First-principles data

* c-In2O3, Os_In, charge +1, spin 1, on the In site with 6 O at a mean 2.18 Å, about Ci symmetry, nucleus: In with 6 O at 2.13 to 2.24 Å, 3.36 Å from the atom with the most spin, mean of 2 alike: PBEsol on HSE06 geometries indium-115 quadrupole coupling constant eQV_zz/h 136 MHz, Voronoi atomic spin population ρ -0.003 electrons